{"compound": "diamond-cubic germanium", "space_group": "Fd-3m", "system": "point defect Mn_Ge, neutral charge state, spin moment 3 μ_B, defect density 1×10²⁰ cm⁻³", "method": "r2SCAN + T-matrix and Boltzmann transport", "remark": "this method missed its lab check; leaves out scattering by the defect's spin or reorientation", "mean phonon-defect scattering rate at 0.5 THz (mass perturbation only) [ns⁻¹]": 0.00064, "mean phonon-defect scattering rate at 1 THz (mass perturbation only) [ns⁻¹]": 0.011, "mean phonon-defect scattering rate at 1.5 THz (mass perturbation only) [ns⁻¹]": 0.075, "mean phonon-defect scattering rate at 2 THz (mass perturbation only) [ns⁻¹]": 0.56, "mean phonon-defect scattering rate at 3 THz (mass perturbation only) [ns⁻¹]": 2.3, "mean phonon-defect scattering rate at 4 THz (mass perturbation only) [ns⁻¹]": 1.3}
{"compound": "β-gallium oxide", "space_group": "C2/m", "system": "point defect Pb_Ga, 1×10²⁰ defects per cm³ on octahedral gallium sites, each of charge +1, ignoring scattering by free electrons and holes", "method": "HSE06 (partly with r2SCAN force constants) + T-matrix and Boltzmann transport", "remark": "the same calculation in r2SCAN missed its lab check on dopants that give free carriers; the longest shear waves are probably too slow", "mean phonon-defect scattering rate at 1 THz (mass perturbation only) [ns⁻¹]": 0.38}
{"compound": "zinc-blende InAs", "space_group": "F-43m", "system": "La on In's site, neutral, 1e20 defects/cm³", "method": "PBEsol (partly with r2SCAN force constants) + T-matrix and Boltzmann transport", "remark": "the same calculation in r2SCAN missed its lab check; from a small supercell, whose images affect the defect strongly; the host's gap nearly or wholly closes in this functional", "mean phonon-defect scattering rate at 0.5 THz (mass perturbation only) [ns⁻¹]": 0.0036, "mean phonon-defect scattering rate at 1 THz (mass perturbation only) [ns⁻¹]": 0.15, "mean phonon-defect scattering rate at 1.5 THz (mass perturbation only) [ns⁻¹]": 2.7, "mean phonon-defect scattering rate at 2 THz (mass perturbation only) [ns⁻¹]": 1.7}
{"compound": "4H-silicon carbide", "space_group": "P63mc", "system": "point defect Cl_C, 4H polytype, C(h) site, neutral charge state, 1 unpaired electron, defect concentration 1×10²⁰ cm⁻³", "method": "HSE06 (partly with r2SCAN force constants) + T-matrix and Boltzmann transport", "remark": "the same calculation in r2SCAN missed its lab check; leaves out scattering by the defect's spin or reorientation; from a small supercell, whose images affect the defect strongly", "mean phonon-defect scattering rate at 2 THz (mass perturbation only) [ns⁻¹]": 0.052, "mean phonon-defect scattering rate at 3 THz (mass perturbation only) [ns⁻¹]": 0.28, "mean phonon-defect scattering rate at 4 THz (mass perturbation only) [ns⁻¹]": 1.0, "mean phonon-defect scattering rate at 6 THz (mass perturbation only) [ns⁻¹]": 8.0, "mean phonon-defect scattering rate at 8 THz (mass perturbation only) [ns⁻¹]": 47, "mean phonon-defect scattering rate at 12 THz (mass perturbation only) [ns⁻¹]": 22}